First-principles data

An In atom (neighbours O at 2.14, 2.18, 2.19, 2.23, 2.24 and 2.35 Å; nearest metal Ga at 2.96 Å; 4.55 Å from the defect) at interstitial H (charge 0; as H on metal; nearest metals Zn at 1.8 Å, Zn at 1.9 Å, In at 2.5 Å, Ga at 2.8 Å and Zn at 3.4 Å) in amorphous InGaZnO4 cooled from the melt at 3 K/ps was studied in HSE06 on r²SCAN geometries (remark: a learned potential made the glass; the structure isn't a minimum in HSE06; this method's Ga and In couplings were 30 to 70% too small in two measured radicals; the isotropic part lacks core polarization; this form is never the stable one in HSE06), where its A_iso(¹¹⁵In) equals -33.1 MHz, its ¹¹⁵In HFCC (smallest-magnitude principal component) equals -30.9 MHz, its ¹¹⁵In hyperfine coupling tensor principal component (intermediate in magnitude) equals -33.9 MHz and its A_max(¹¹⁵In) (hyperfine principal value of largest magnitude) equals -34.4 MHz.